Calculated properties

r2SCAN meta-GGA run on Mo5AlTiTa [I4mm] finished: average DOS within approximately ±0.2 eV of the Fermi level = 0.871 states/eV per atom
HSE06 hybrid DFT run on AlPt2Pd2 [I4/mmm], +3% [100] uniaxial strain finished: average DOS within approximately ±0.2 eV of the Fermi level = 0.453 states/eV per atom
DFT (PBEsol) run on Hf2TaS2Se4 [Cm] finished: average DOS within approximately ±0.2 eV of the Fermi level = 0.389 states/eV per atom
DFT (PBEsol) run on TaPdF6 [Fm-3m], under an applied pressure of 6 GPa (remark: doubtful: the average over energy may be far from the value at the Fermi level itself, and can even change the other way) finished: average DOS within approximately ±0.2 eV of the Fermi level = 0.870 states/eV per atom
DFT (PBEsol) run on fcc rhodium, +1.2% [111] uniaxial strain finished: average DOS within approximately ±0.2 eV of the Fermi level = 1.309 states/eV per atom, mean carrier speed at the Fermi energy = 6.096 10⁵ m/s, ΔE vs. the undeformed cell = 3.079 meV per atom, uniaxial stress (tension positive) = 6.134 GPa
HSE06 hybrid DFT run on SnNd2LaO [P4/mmm], -1% (001) biaxial strain (remark: doubtful) finished: average DOS within approximately ±0.2 eV of the Fermi level = 0.661 states/eV per atom, ΔE vs. the undeformed cell = 0.486 meV per atom
DFT (PBEsol) run on Co3Fe [P63/mmc] finished: average DOS within approximately ±0.2 eV of the Fermi level = 1.177 states/eV per atom, near-EF spin polarization = -52.15 %, polycrystalline shear modulus in the Voigt-Reuss-Hill approximation = 78.62 GPa, modulus of elasticity (Hill average) = 211.3 GPa, single-crystal elastic constant C11 = 345.7 GPa, single-crystal elastic constant C12 = 220.4 GPa
DFT-LDA run on Ni3PdB2 [Fmm2], -1% [100] uniaxial strain finished: average DOS within approximately ±0.2 eV of the Fermi level = 0.594 states/eV per atom
rSCAN run on rock-salt indium arsenide finished: average DOS within approximately ±0.2 eV of the Fermi level = 0.547 states/eV per atom, mean carrier speed at the Fermi energy = 7.955 10⁵ m/s
DFT (PBEsol) run on Ni2Cr2C [R-3m], same cell size and shape as Cr2Rh2C finished: average DOS within approximately ±0.2 eV of the Fermi level = 1.369 states/eV per atom, near-EF spin polarization = -14.56 %, largest atomic spin magnetic moment = 0.358 μ_B
r2SCAN meta-GGA run on RuMoNb6 [I4/mmm], sheared by +2.4% between the [110] and [001] axes finished: average DOS within approximately ±0.2 eV of the Fermi level = 0.622 states/eV per atom, ΔE vs. the undeformed cell = 1.850 meV per atom, stress in shear = 1.607 GPa
DFT (PBEsol) run on Sn4CuAu2 [C2/m], +3% (010) biaxial strain finished: average DOS within approximately ±0.2 eV of the Fermi level = 0.362 states/eV per atom, mean in-plane normal stress in the tension-positive convention = 2.330 GPa